At the PBEsol on r²SCAN+rVV10 geometries level, RP-structured Ca3Ti2O7 ((001) film at 0% biaxial strain, space group Cmc21, the ideal Ruddlesden-Popper cell's axes a ≤ b) (remark: this method missed its lab check) shows an optical permittivity along a of 5.52, an optical permittivity along b of 5.52 and an optical permittivity along c of 5.25.
According to DFT-PBEsol, Ruddlesden-Popper Sr4Ti3O10 ((001) film at 0% biaxial strain, space group Cmce, the ideal Ruddlesden-Popper cell's axes a ≤ b) (remark: the same calculation in PBEsol on the r2SCAN+rVV10 structure missed its lab check) has an optical permittivity along a of 5.74, an optical permittivity along b of 5.74 and an optical permittivity along c of 5.51.